DFT results

DFT-PBEsol predicts that the band of the bend of OH bonded to Si (one mode per cell) at the reacting site before the step Hf-O-H* + SiCl4 → Hf-O-SiCl3* + HCl (earlier: HfCl4 binds at O-H and loses Cl as HCl, then H2O replaces the grafted group's Cl with OH, releasing HCl (three times)) on (101) surface of α-cristobalite SiO2 with 4.9 Q³ silanols/nm² (slab model with a cell area of 1.6 nm²) (remark: not checked against measurements; rough, from few k-points) has an I_IR per cell (in-plane, x + y) of 41 km/mol.

rev-vdW-DF2 predicts that solid Ga(C3H9As)Br3 (C3H9As has SMILES C[As](C)C) (molecular crystal, space group P21/m, 2 formula units per primitive cell) (remark: this method missed its lab check on differences between like compounds) has a ΔE_ZPE (gas minus crystal) of -2.2 kJ mol⁻¹.

optB88-vdW//rev-vdW-DF2 gives the bond scission of adsorbed CHOH that gives CH* and OH* on the Si-terminated (10-12) surface of TaSi2 (remark: not checked against measurements; the surface itself rearranges) an energy of reaction with all species adsorbed separately of -1.79 eV.

RPBE//rev-vdW-DF2 gives the surface reaction MoO2(CH3)Cl* + H* ⟶ MoO2Cl* + CH4* on the Mo(111) slab an E_a relative to separately adsorbed reactants of 0.72 eV.

PBEsol on HSE06 geometries gives nitrogen replacing oxygen in anatase (TiO2) (charge 0, spin 1/2, about C2v symmetry, nucleus: O with 3 Ti at 1.91 to 1.97 Å, 3.83 Å from the atom with the most spin, mean of 2 alike) (remark: this charge is never the stable one) an a_iso(¹⁷O) of 1.56 MHz, a ¹⁷O dipolar hyperfine coupling T (A∥ = a_iso + 2T) of 0.24 MHz, an oxygen-17 quadrupole coupling constant (QCC) of -0.66 MHz and a site spin magnetisation (Voronoi-cell integration) of 0.000 electrons.

scalar-relativistic r2SCAN gives an isolated pair of neutral Cu and Lu atoms (lowest electronic state found, classical scattering by the repulsive part of the potential, Lu striking Cu at rest, by laboratory energy) (remark: not checked against measurements) a S_n at 375 eV of 596 eV Å², a S_n at 1126 eV of 1170 eV Å², a S_n at 3753 eV of 2280 eV Å² and a S_n at 11260 eV of 3850 eV Å².

HISS gives chlorine substituting for oxygen in amorphous indium gallium zinc oxide (In:Ga:Zn = 2:1:2) (O site with Ga, Zn and In neighbors at 1.80, 1.96 and 2.10 Å in the pristine host, Fermi level at the CBM, relative to ½Cl2 and ½O2) (remark: a learned potential made the glass; not checked against measurements; one site in one model) a formation energy at charge +1 of 2.53 eV and a formation energy at charge -1 of 5.84 eV.

r2SCAN+rVV10 gives a 4-atom Au cluster on Ir(111) (lowest form found, unreacted with the surface) (remark: this method missed its lab check; a larger cell may hold a lower, longer shape) an energy released per atom when isolated adatoms aggregate into the cluster (positive if exothermic) of 0.18 eV, a reaction energy for cluster(N) → cluster(N−1) + isolated adatom, all adsorbed of 0.32 eV, an excess energy per atom relative to the bulk metal of 0.19 eV, an E_b/n relative to isolated gas-phase atoms (positive = bound) of 3.63 eV and a fragmentation energy into adsorbed clusters of 2 and 2 atoms of 0.41 eV.

RPBE predicts that a Σ = 11 (554)/(-1-18) asymmetrical tilt boundary about the [1-10] axis in f.c.c. aluminum (remark: not checked against measurements) has an interfacial work of separation of 1.34 J/m2.

harmonic transition-state theory on RPBE//rev-vdW-DF2 gives chlorine transfer from adsorbed SiHCl3 to the Si-terminated HfSi(210) surface (b < c < a setting) to form adsorbed SiHCl2 (remark: the barrier may be too low, as DFT didn't follow the whole path; it probably has a faster way to split) a decadic logarithm of the forward rate coefficient in s⁻¹ at 200 °C of 11.5, a decadic logarithm of the forward rate coefficient in s⁻¹ at 300 °C of 11.7, a decadic logarithm of the forward rate coefficient in s⁻¹ at 400 °C of 11.8, a log10 of the backward rate constant in site⁻¹ s⁻¹ at 300 °C and unit coverages of 3.1 and a log10 of the reactive sticking coefficient at 300 °C of -0.8.

DFT-HSE06 predicts that a gallium-vacancy complex in diamond cubic Si (charge -1, spin 1, about C3v symmetry, nucleus: Si with 3 Si at 2.37 Å, with the most spin, mean of 3 alike) (remark: the isotropic part lacks core polarization) has an A_iso(²⁹Si) of -228 MHz and an A_dip(²⁹Si) (A∥ = A_iso + 2A_dip) of -19.2 MHz.

r2SCAN+rVV10 gives single Ag atom on free-standing monolayer 1H-MoSe2 with a V_MoSe3 vacancy complex (one Mo and three neighbouring Se, cut from the upper face) (remark: this method missed its lab check) an E_b at the lowest-energy site, relative to the free atom (positive = bound) of 2.77 eV, a saddle-point energy for passing through, measured from the free-atom limit of -2.50 eV, a formation energy at the most stable site, referenced to bulk Ag of 0.40 eV, an energy change on moving one Ag atom from the bulk to the transition state for crossing the sheet of 0.67 eV, an energy relative to an adatom on the pristine sheet at its deepest site of -1.92 eV and an energy change from an adatom on the pristine sheet to the transition state for crossing the sheet of -1.65 eV.

r2SCAN+rVV10 predicts that a surface Al atom (bonded to 3 N, and to F of the adsorbate; 0.1 Å above the adsorbate-free surface's top heavy atom) beside reacted CF2 (split into CF (on Al and N) and F (on Al)) on clean AlN(10-10) slab (adsorbed at an areal density of 1.08/nm²) (remark: other products may be lower) has a shortest Al-N bond distance of 1.92 Å, a distance from Al to its farthest bonded N neighbor of 1.93 Å and an Al–F(ads) bond length of 1.66 Å.

r2SCAN+rVV10 predicts that Na (single atom) / free-standing pristine 1L 1T-PtS2 (at the relaxed adatom position) (remark: the spin state depends on the k-mesh) has a Hirshfeld magnetic moment of Na of 0.04 μ_B and a total magnetic moment of 1 μ_B.

rev-vdW-DF2 predicts that the Al-terminated (001) surface of θ-CuAl2 with one first-layer Al atom replaced by Zn has a Zn height above the topmost atoms of the clean surface of 0.07 Å, a displacement Δr of Zn from its nominal lattice site of 0.09 Å, a Zn–Cu nearest-neighbour distance of 2.53 Å, a Zn–Al nearest-neighbour distance of 2.56 Å, an atoms-in-molecules (AIM) charge of zinc of -0.18 e and a maximum host-atom displacement Δr_max of 0.13 Å.

ωB97M-V//r2SCAN+rVV10 gives Si5H12 on hydroxylated α-Al2O3(0001) with 15.3 bridging OH per nm² (associative (non-dissociative) adsorption at 0.73 nm⁻²) (remark: not checked against measurements) an electronic adsorption energy ΔE_ads, exothermic negative of -0.60 eV.

PBE0-D3(BJ) predicts that the gas-phase reaction AlH2(CH3O) → AlH3 + HCHO (remark: the same calculation in ωB97M-V missed its lab check on main-group barriers; the saddle lies below the separated products) has an activation enthalpy at 298 K (one step) of 182.9 kJ mol⁻¹ and an entropy of activation at 298 K and 1 bar for a single step of -4 J/(mol K).

harmonic transition-state theory on r2SCAN+rVV10//rev-vdW-DF2 predicts that the surface reaction CH2CH(CH2)O* + O* ⟶ CH2CH(CH)O* + OH* on the Rh(211) slab (remark: the same calculation in rev-vdW-DF2 missed its lab check on barriers; the slab's lower magnetic state isn't used) has a log₁₀(k_1/s⁻¹), forward step, per site with θ = 1 for each adsorbed reactant, T = 200 °C of 1.0, a log₁₀(k_1/s⁻¹), forward step, per site with θ = 1 for each adsorbed reactant, T = 300 °C of 3.1, a log₁₀(k_1/s⁻¹), forward step, per site with θ = 1 for each adsorbed reactant, T = 400 °C of 4.6 and a log10 of the backward rate constant in site⁻¹ s⁻¹ at 300 °C and unit coverages of -2.9.

LAK on r2SCAN geometries gives a Ga atom (with a share of the trapped electrons; neighbours O at 1.88, 1.90 and 1.92 Å; nearest metal Ga at 2.65 Å; 3.6 Å from the defect) at an O vacancy holding one H (charge -1; as H on metal; the missing O was bonded to 1 In and 2 Zn; nearest metals Zn at 1.9 Å, In at 2.2 Å, Zn at 2.4 Å, Ga at 3.0 Å and Zn at 3.5 Å) in amorphous InGaZnO4 (a-InGaZnO4) (remark: such values missed their lab check; a learned potential made the glass; metals trap two of the electrons, and in HSE06 such forms are almost never as stable as charge +1; the sign means little, as η is near 1) a nuclear quadrupole coupling constant C_Q of ⁷¹Ga of -20.7 MHz and a η (EFG) of 0.98.

r2SCAN+rVV10 on rescaled PBEsol geometries gives the step along [-12-10] (that of faces tilted towards (0001)) on the (10-11) surface of Ru (P63/mmc) (unreconstructed, terrace ending in a close pair of planes, one layer high, from the vicinal (10-12) surface with terraces 6.0 Å wide, lowest-energy edge termination in PBEsol, whose least coordinated atom is Ru with 7 neighbours) (remark: such dipoles came out smaller than the few measured ones) a step dipole moment per repeat unit (positive when it reduces the work function) of 0.169 D.

r2SCAN on r2SCAN+rVV10 geometries predicts that an M-phase (P21/c) HfO2 (-111) film with 6 layers of metal ions and vacuum on both sides (bare, doped with 1 Zr for Hf per 44 Å² cell, dopants in the second cation layer) (remark: the same calculation in r2SCAN+rVV10 missed its lab check) has a segregation energy from the film's middle (negative if favorable) of -0.001 eV per Zr.

DD-PBE0 on HSE06 geometries gives arsenic replacing oxygen in monoclinic ZrO2 (P21/c) (charge +2, spin 1/2, on the O site with 3 Zr at a mean 2.09 Å, about C1 symmetry, nucleus: O with 1 As at 1.90 Å and 3 Zr at 2.21 to 2.24 Å, 1.9 Å from the atom with the most spin) (remark: this charge is never the stable one) an a_iso(¹⁷O) of -18.2 MHz, a ¹⁷O dipolar hyperfine coupling T (A∥ = a_iso + 2T) of -10.0 MHz, an oxygen-17 quadrupole coupling constant (QCC) of -4.60 MHz and a site spin magnetisation (Voronoi-cell integration) of 0.059 electrons.

RPBE + defect scattering theory predicts that rhodium on a lattice site in Au (Fm-3m) has a dilute-limit defect resistivity per at.% of 2.71 μΩ cm per at.%.

ωB97M-V//PBE0-D3(BJ) predicts that the gas-phase reaction [B(vinyl)Cl2]2 → 2 B(vinyl)Cl2 (remark: not checked against measurements; the dimer is a loose pair) has a heat of dissociation at 298 K of 16.5 kJ mol⁻¹, a ΔG_r at 298 K and 1 bar of -32 kJ mol⁻¹, a ΔG_r at 500 K and 1 bar of -68 kJ mol⁻¹ and a ΔG_r at 700 K and 1 bar of -105 kJ mol⁻¹.

harmonic transition-state theory on optB88-vdW//rev-vdW-DF2 gives the reaction cyclo[C(CHCH2)CCHCHCH]* → cyclo[C(CH)CCHCHCH]* + CH2* on Si-terminated IrSi(011) (axes b < a < c) (remark: the same calculation in rev-vdW-DF2 missed its lab check on barriers) a decadic logarithm of the forward rate coefficient in s⁻¹ at 200 °C of -0.1, a decadic logarithm of the forward rate coefficient in s⁻¹ at 300 °C of 2.4, a decadic logarithm of the forward rate coefficient in s⁻¹ at 400 °C of 4.1 and a log10 of the backward rate constant in site⁻¹ s⁻¹ at 300 °C and unit coverages of 5.6.

DFT-PBEsol gives a free-standing 1.4 nm thick (111) film of Co (Fm-3m) (7 atomic layers) a relaxed d_1,2 (top layer = 1) of 1.941 Å, a relaxed d_2,3 (top layer = 1) of 2.032 Å and a relaxed d_3,4 (top layer = 1) of 1.995 Å.

DFT-r2SCAN predicts that ZrO2 (polar orthorhombic Pca2₁) doped with Al on 18.8% of the cation sublattice and charge-balanced by vacancies on 4.69% of O sites (zero stress, single Zr26Al6O61 SQS, single domain, axis 1 ∥ long axis, axis 3 ∥ P (fluorite reference)) (remark: not checked against measurements; the polar phase is strongly distorted) has a C44 of 55 GPa, a C55 of 52 GPa and a C66 of 79 GPa.

rev-vdW-DF2 predicts that the reaction Zr(N(CH3)2)* → Zr* + N(CH3)2* on Si-terminated ZrSi2(021) (axes c < a < b) (remark: the barrier may be too low, as DFT didn't follow the whole path) has a d(Zr–N) at the transition state for the bond being cleaved of 3.46 Å, a magnitude of the imaginary vibrational wavenumber at the saddle point, slab kept rigid of 118 1/cm, a net Bader charge of the adsorbate at the transition state of 0.22 e and a ΔE_ZPE‡ for the forward reaction of 0.00 eV.

r2SCAN with half a core hole predicts that an O atom (neighbours Zn at 1.91 Å (which has 4 O), Zn at 1.98 Å (4 O), In at 2.10 Å (4 O); 1.74 Å from the defect) at an O vacancy (charge +2; the missing O was bonded to 2 In and 2 Zn; nearest metals In at 2.2 Å, Zn at 2.2 Å, Zn at 2.2 Å, In at 2.3 Å and Zn at 3.6 Å) in amorphous indium gallium zinc oxide with an atomic ratio of In:Ga:Zn = 5:1:6 (broadened by 1 eV, energy scale aligned to the experimental peak of ZnO) (remark: not checked against measurements; a learned potential made the glass; includes a lasting rearrangement of the glass) has an O K-edge absorption intensity at the top of peak 1 of 5 (as a cross section) of 1.09 Mb, an O K-edge XAS intensity at the top of peak 2 of 5 (as a cross section) of 0.90 Mb, an O K-edge absorption cross section at the 3rd of 5 peaks of 0.61 Mb, an absolute height of the 4th of 5 oxygen K-edge XAS peaks of 0.57 Mb and an absolute height of the 5th of 5 oxygen K-edge XAS peaks of 0.57 Mb.

r2SCAN-D4//ωB97X-D3(BJ) gives dissociative electron ionisation of an isolated ZrH2F2 molecule giving neutral ZrHF2, H⁺ and 2 outgoing electrons (remark: not checked against measurements) a thermodynamic threshold energy at 0 K of 16.67 eV.

r2SCAN on r2SCAN+rVV10 geometries gives a C atom (bonded to 3 H and N; one of 2 alike) of intact adsorbed SiH3(NMe2) on clean RuAl(110) slab (adsorbed at an areal density of 1.00/nm²) (remark: at best metastable, as a reacted form is lower) a ground-state Bader charge of C of 0.27 e, an atoms-in-molecules (AIM) charge on C with the core vacancy present and its charge counted of -0.81 e and a screening electrons gained by the adsorbate with the core hole (Bader count, which overstates charge transfer) of 0.38.

DFT-r2SCAN gives a silicon vacancy defect in NbSi2 (P6222) a ΔV_rel, 162-site supercell of -1.0 Å^3.